First-principles data

## the gas-phase oxidative addition WCp2 + HBr → WHCp2Br
transition-state theory with Eckart tunneling on ωB97M-V//ωB97X-D3(BJ) results
remark: this method missed its lab check on rates; needs a change of spin, so may be far slower; may be far slower at low pressure; a path in another spin may be far faster; strong spin-orbit coupling is left out
log10(k∞/cm³ molecule⁻¹ s⁻¹) at 100 °C on the singlet surface: -17.8
log10(k∞/cm³ molecule⁻¹ s⁻¹) at 200 °C on the singlet surface: -16.9
log10(k∞/cm³ molecule⁻¹ s⁻¹) at 300 °C on the singlet surface: -16.3
log10(k∞/cm³ molecule⁻¹ s⁻¹) at 400 °C on the singlet surface: -15.8

## elementary step NH3* + F* → NH2* + HF* on Ir(100)
r2SCAN+rVV10//rev-vdW-DF2 results
remark: not checked against measurements
ΔE_rxn (species adsorbed separately): 0.25 eV

## cubic GaAs (F-43m), substitutional Ge on the Ga site at a perfect screw dislocation, Burgers vector 1/2⟨110⟩, line along ⟨110⟩, core structure: glide set, reconstructed with a double period, one defect per 16.0 Å of line
HSE06 on r2SCAN geometries results
remark: the same calculation in r2SCAN missed its lab check in Si
Eb to the dislocation (q = +1, Eb > 0 attractive): 0.39 eV

## SiHCl3* dissociation into SiHCl2* and Cl* on Si-terminated Mo3Si(110) with 14.8 preadsorbed F atoms per nm², surface cell area 1.35 nm²
harmonic transition-state theory on RPBE//rev-vdW-DF2 results
remark: the surface itself rearranges; the layer rearranges into a lower form than its reference; the layer has a lower arrangement that the search missed; the barrier may be too high, as the path starts above the reactants' lowest state; counts from the reactant's rearranged layer; the top may be too high, as its layer is in a higher form than the reactant's; may include a further rebuilding of the surface; a lower path may have been missed; the reactant is unbound in this method, so this means little
log10 kf(200 °C) in s⁻¹: -41.7
log10 kf(300 °C) in s⁻¹: -32.5
log10 kf(400 °C) in s⁻¹: -26.0

## •N≡Ga2Al dangling bond with an added H, near the interface of Si3N4 on polar-face Al0.25Ga0.75N, at a depth of 1.1 Å in Al0.25Ga0.75N, measured from interface 2 between its N face (000-1) and Si3N4
DFT (r2SCAN) results
remark: one site in one model; a lower structure may be missing; not checked against measurements
final-minus-initial energy of the passivation reaction, exchanging atoms with molecular H2, at EF = Ev + Eg/2 of Al0.25Ga0.75N: -2.11 eV

## amorphous 3:1:1 indium-gallium-zinc oxide, In atom (bonded to 6 O at 2.07 to 2.33 Å), defect-free, melt-quenched sample 5
LAK on r2SCAN geometries results
remark: such values missed their lab check, which had only other elements; a learned potential made the glass
¹¹⁵In NQCC (C_Q): -264 MHz

## SiH4* on TaSi2(10-12) (Si-terminated) with 7.9 Br per nm² pre-adsorbed, surface cell area 1.53 nm²
optB88-vdW//rev-vdW-DF2 results
remark: the same calculation in rev-vdW-DF2 missed its lab check on clean surfaces; the surface itself rearranges; it may split as it lands; the layer has a lower arrangement that the search missed; may include a further rebuilding of the surface
adsorption energy E_ads (negative = bound): -0.28 eV

## monoclinic HfO2 (P21/c), magnesium–vacancy defect pair (Mg_Hf–V_O), oxygen site having 4 hafnium neighbours, mean distance 2.20 Å, excess of spin-up over spin-down worth 1 μB at charge -1 and 0 μB at charge -2, charge -1 relaxed to a metastable form
HISS + one-dimensional multiphonon theory with HSE06 coupling results
remark: depends on where the coupling is taken; such values missed their lab check badly, and real capture can be far faster
electron trapping cross-section at room temperature, direct multiphonon mechanism, trap charge -1 before capture: 1.8e-18 cm²

## a free-standing (01-11) film of 6 cation layers cut from hexagonal (P-3m1) La2O3, indexed on a 3.9 × 3.9 × 6.1 Å cell, 2×1 cell, with 3 NH3 taken up on each face per 55 Å² cell
r2SCAN+rVV10 results
remark: not checked against measurements
effective coordination number in cation layer 1 from the surface, averaged over both faces: 5.9
effective coordination number in cation layer 2 from the surface, averaged over both faces: 6.0
effective coordination number in cation layer 3 from the surface, averaged over both faces: 5.9

## Ar diffusion along the coincidence interface of Ru(0001) with Ti-terminated TiN(111), commensurate 16:13 interface supercell, rotated 13.9°, TiN strained 0.3%/0.3%
RPBE results
remark: the same calculation in r2SCAN missed its lab check; an idealized interface
solute segregation energy from the preferred site in bulk ruthenium (negative for binding): -1.75 eV

## Al-terminated θ-CuAl2(110) / 3 atomic planes of N-terminated rock-salt TiN(111) / Al-terminated θ-CuAl2(110) junction, bottom-up layer order, 7:19:7 surface meshes in the common cell, largest strain 1.8%, in-plane misorientation of close-packed rows 10° between layers 1 and 2 and 10° between layers 2 and 3
PBEsol + Landauer transport results
remark: the same calculation in r2SCAN missed its lab check on sharp joins of pure metals; an idealized interface; a layer is distorted or partly rebuilt; may not be converged; a lower structure may exist
resistance–area product (RA): 10.6 fΩ m²
mean probability of electron backscattering at the interface: 90.8 %
area-normalised Landauer conductance, G/A: 0.08530 ×10¹⁵ S/m²

## InP, silicon-on-phosphorus substitution (Si_P), charge 0, spin 1/2, about Cs symmetry, nucleus: In with 3 P at 2.54 to 2.56 Å and 1 Si at 2.65 Å, 2.65 Å from the atom with the most spin
PBEsol on HSE06 geometries results
remark: sensitive to the k-mesh; rough, as it's sensitive to the k-mesh; the isotropic part lacks core polarization
isotropic hyperfine coupling constant a_iso for ¹¹⁵In: 45.9 MHz
anisotropic ¹¹⁵In hyperfine interaction constant b (A∥ = a + 2b): 31.4 MHz

## α-cristobalite SiO2(101) slab bearing 4.9 single silanols (≡Si-OH) per square nanometer of surface, band of the bend of OH bonded to Si (mixed with the motion of the slab's own bonds; the lower in wavenumber of 2 such; one mode per cell) at the reacting site after the step O-SiMe3* + ZnEt2 → O-ZnEt* + SiMe3Et (earlier: SiMe3(NMe2) binds at O-H and loses NMe2 as HNMe2), cell area 1.6 nm²
DFT (PBEsol) results
remark: not checked against measurements; the product may have lower forms; less sure, as it couples to atoms that were held
integrated IR absorption intensity per cell, polarised along the surface normal: 26 km/mol

## InGaZnO4, O PKA, layered, Ga/Zn-ordered, axes b < a < c, PKA bonded to 1 Ga and 3 In, 182-atom supercell, 0 K, recoil ~3° off [001], 56° from the closest bond direction, impact parameter 1.7 Å to the O atom 4.5 Å ahead, single trajectory, recoil energy 15.7 eV
r2SCAN molecular dynamics results
remark: may be off, as a trajectory didn't conserve energy well
PE at 27.37 fs, referenced to the perfect lattice: 9.55 eV
PE at 43.29 fs, referenced to the perfect lattice: 11.63 eV
PE at 63.42 fs, referenced to the perfect lattice: 9.50 eV
PE at 94.01 fs, referenced to the perfect lattice: 10.85 eV
PE at 139.01 fs, referenced to the perfect lattice: 10.79 eV
PE at 210.26 fs, referenced to the perfect lattice: 10.02 eV

## short-circuited SrVO3/PbZr0.5Ti0.5O3/SrVO3 (001) capacitor with a tetragonal P4mm film and SrO-terminated electrodes, 17 cation planes thick, ending in (Zr,Ti)O2, ordered alloy, cubic perovskite SrVO3 strained to fit the film, abrupt single-domain model, planes counted from the interface that the polarization points away from
r2SCAN+rVV10 results
remark: not checked against measurements
Fermi-level density of states of cation layer 13: 0.0012 per eV per cation
Fermi-level density of states of cation layer 14: 0.0049 per eV per cation
Fermi-level density of states of cation layer 15: 0.16 per eV per cation
Fermi-level density of states of cation layer 16: 0.012 per eV per cation
Fermi-level density of states of cation layer 17: 0.32 per eV per cation

## GaN, rhodium in an interstitial position (Rh_i), charge +1, spin 1, about C3v symmetry, nucleus: Ga with 4 N at 1.92 to 2.02 Å and 1 Rh at 2.60 Å, 2.6 Å from the atom with the most spin, mean of 3 alike
DD-PBE0 on HSE06 geometries results
⁶⁹Ga quadrupolar coupling constant CQ: -18.1 MHz
integrated spin magnetization in the atom's Voronoi volume: -0.004 electrons

## cubic RhAl (Pm-3m), Ti randomly substituted for Al, c = 2.8/100 per lattice site, or 6% relative to Al sites only
DFT (PBEsol) results
typical spacing from one titanium atom to the closest other titanium atom: 4.38 Å
typical interatomic distance from titanium to the closest aluminum atom: 2.97 Å
typical interatomic distance from titanium to the closest rhodium atom: 2.58 Å
typical spacing from one aluminum atom to the closest other aluminum atom: 2.97 Å
typical interatomic distance from aluminum to the closest rhodium atom: 2.57 Å
typical spacing from one rhodium atom to the closest other rhodium atom: 2.97 Å

## 4H-SiC, chlorine–gallium defect pair (Cl_C–Ga_Si), 4H polytype, charge +1, spin 1/2, on the hexagonal site of C and the hexagonal site of Si, about Cs symmetry, nucleus: Cl with 3 Si at 2.22 to 2.47 Å and 1 Ga at 2.36 Å, part of the defect, 2.47 Å from the atom with the most spin
PBEsol on HSE06 geometries results
integrated spin magnetization in the atom's Voronoi volume: 0.022 electrons

## V/N co-substituted tetragonal ZrO2 of space group P42/nmc, with V on 3.12% of cation sites and N on 1.56% of anion sites, unstressed, disorder represented by a single Zr31VO63N quasirandom cell
r2SCAN+rVV10 results
remark: not checked against measurements
average high-frequency dielectric constant ε∞: 5.21

## cubic diamond (C), substitutional palladium (Pd_C), N↑ − N↓ equivalent to 3 μB at q = -1 and 2 μB at q = -2
DD-r2SCAN results
remark: such values missed their lab check
0 K emission peak width (FWHM) for capture of a VBM hole by the -2 charge state: 0.18 eV

## F solute atom at the [001] symmetric tilt Σ5 (310) grain boundary in face-centred cubic Au, 0.54 nm² per solute atom
RPBE results
remark: the same calculation in r2SCAN missed its lab check
segregation energy at the most stable site, relative to a substitutional site in bulk Au (negative = favorable segregation): -0.25 eV

## amorphous InGaO_x (In/Ga = 1/2), H atom (neighbours Ga at 1.65 Å (which has 5 O), Ga at 1.87 Å (5 O); nearest O at 2.40 and 2.52 Å) at interstitial H (charge -1; as H on metal; nearest metals Ga at 1.7 Å, Ga at 1.9 Å, In at 3.3 Å, Ga at 3.4 Å and Ga at 3.4 Å)
LAK on r2SCAN geometries results
remark: such values missed their lab check, which had only other elements; a learned potential made the glass; usually not the lowest form at this charge
²H C_Q: 0.063 MHz
quadrupole asymmetry parameter η: 0.40

## non-crystalline SiCN hydrogenated to 21 at.% H (cell formula Si46N32C26H28), reaction Si-N + H2 → Si-H + H-N of one molecule with one Si-N bond, at one Si–N bond (1.94 Å) chosen for its low-lying transition state, where the attacked Si has 2 N and 2 C neighbors and the leaving N has 3 Si, at 103° and 144° to the bond
rev-vdW-DF2 on r2SCAN+rVV10 geometries results
remark: the same calculation in r2SCAN+rVV10 missed its lab check on reaction energies; the glass is a bond-switching model; this glass's gap and easiest reactions may be those of defects
reaction energy ΔE referenced to the isolated molecule and the bare glass, negative if favorable: -0.25 eV

## tetragonal P42/nmc Hf0.5Zr0.5O2 with Al and Ta substituting 6.25% and 6.25% of the cations, respectively, epitaxially strained to the (001) plane of the polar phase at +2% biaxial strain, in its own lowest-energy orientation, single Hf14Zr14Al2Ta2O64 SQS
DFT (r2SCAN) results
remark: the same calculation in r2SCAN+rVV10 missed its lab check; the tetragonal cell is distorted, and is tetragonal only on average
relative energy ΔE (vs. monoclinic film): 78.1 meV per formula unit

## polar orthorhombic Pca21 phase of HfO2 in which lanthanum replaces 12.5% of the cations, filling consecutive cation planes normal to c one at a time, and 3.12% of the oxygen atoms are removed for charge balance, Hf28La4O62 cell at zero stress, coherent polarization reversal via the tetragonal structure
DFT-LDA results
remark: not checked against measurements; the polar phase is strongly distorted; the tetragonal structure is no minimum here, so the path may pass by others
polarization switching barrier: 111.7 meV per formula unit
energy difference between the reversed and initial states at fixed dopant positions: 96.8 meV per formula unit
half the switched polarization along c: 41.2 μC/cm²

## cubic Mg3CdTe4 (P-43m), silicon in an interstitial position (Si_i), atomically ordered alloy
r2SCAN+rVV10 results
closest silicon–tellurium distance, charge state +2: 2.93 Å
closest silicon–cadmium distance, charge state +1: 2.63 Å
closest silicon–cadmium distance, charge state -1: 2.49 Å
closest silicon–cadmium distance, charge state -2: 2.47 Å

## Al(EtCp)(CH3) adsorbed on Al/Ru-terminated RuAl(110)
r2SCAN+rVV10//rev-vdW-DF2 results
remark: the same calculation in rev-vdW-DF2 missed its lab check; an adsorbate's ring lies on the surface, and has nearly left its metal; some starts fell apart, so it may be short-lived; the slab's lower magnetic state isn't used
formation energy relative to Al(s), CH4(g) and H2(g): 5.39 eV

## amorphous InZnO_x (In/Zn = 1/3), Zn atom (bonded to 4 O; 3.43 Å from the defect) at an O vacancy with one H 3.7 Å away (charge -1; as H on metal; the missing O was bonded to 4 Zn; the metals nearest to the vacant site are Zn at 1.3 Å, Zn at 1.7 Å, Zn at 1.7 Å, Zn at 2.8 Å and In at 3.3 Å)
HSE06 on r2SCAN geometries results
remark: such values missed their lab check; a learned potential made the glass; it may ionize in a larger cell; metals trap two of the electrons, and in HSE06 such forms are almost never as stable as charge +1; includes a lasting rearrangement of the glass
⁶⁷Zn quadrupole coupling C_Q (eQV_zz/h): 26.9 MHz

## alpha-Al2O3 (R-3c), calcium–magnesium defect pair (Ca_Al–Mg_Al), most favourable atomic arrangement for each defect charge
hybrid DFT (HSE06) results
remark: the pair may not be bound; the supercell may bias an open shell's anisotropy; not checked against measurements
CTL (-1/-2) referenced to the valence band edge, cell volume changed hydrostatically by -1.5%: 1.823 eV
CTL (-1/-2) referenced to the valence band edge, cell volume changed hydrostatically by +1.5%: 1.770 eV
defect level E(-1/-2) − Ev, (001) biaxial strain of -2%: 1.878 eV
defect level E(-1/-2) − Ev, (001) biaxial strain of +2%: 1.513 eV
CTL (-1/-2) from the valence band edge at -1% strain, [100] uniaxial loading, most favourable orientation: 1.827 eV
CTL (-1/-2) from the valence band edge at +1% strain, [100] uniaxial loading, most favourable orientation: 1.776 eV

## amorphous InGaO_x (In/Ga = 1/5), O atom (bonded to 3 Ga; 3.78 Å from the defect) at interstitial H (charge +1; as a hydroxyl; nearest metals Ga at 2.4 Å, Ga at 2.5 Å, Ga at 2.6 Å, Ga at 3.0 Å and Ga at 3.4 Å)
LAK on r2SCAN geometries results
remark: such values missed their lab check; a learned potential made the glass
C_Q(¹⁷O): 4.58 MHz

## amorphous In-Ga-Zn oxide (In:Ga:Zn = 5:1:6), In atom (with a share of the trapped electrons; neighbours O at 2.14, 2.21 and 2.25 Å; nearest metal Zn at 2.72 Å; 1.44 Å from the defect) at an O vacancy with one H 2.1 Å away (charge -1; as H on metal; the missing O was bonded to 2 In and 2 Zn; the metals nearest to the vacant site are In at 1.4 Å, Zn at 2.2 Å, Zn at 2.6 Å, Zn at 2.7 Å and In at 2.7 Å)
HSE06 ΔSCF on r2SCAN geometries results
remark: not checked against measurements; a learned potential made the glass; the structure isn't a minimum in HSE06; it may ionize in a larger cell; metals trap two of the electrons, and in HSE06 such forms are almost never as stable as charge +1; without the cell's charged background, about 0.2 eV higher per unit of positive charge
In 3d BE shift vs. mean In BE of the defect-free film: -0.51 eV

## associated product pair Ni(acac)I + SiH2IOC(CH3)(CHC(CH3)(O)) of the gas-phase ligand exchange between Ni(acac)2 and SiH2I2, triplet; acac: acetylacetonate
ωB97X-D3(BJ) results
remark: a ground state's spin is unsure
ΔS(298 K, 1 bar) relative to separated reactants: -188.5 J/(mol K)